According to DFT-r2SCAN, a (0 1 0)-oriented ZnPdLi surface [Cmmm, orthorhombic] (another cut) has a work function of 4.44 eV. According to r2SCAN+rVV10, AlGaMgTe4 [I-4, tetragonal] has a volume of 31.8 Å³ per atom.